compound & space group & case & method & N(E) within ~0.2 eV of E_F [states/eV per atom] \\
\hline
(112̄0)-oriented trigonal CrMoWC₃ surface & P3m1 & 7.1 Å thick film & r2SCAN+rVV10 & 0.451 \\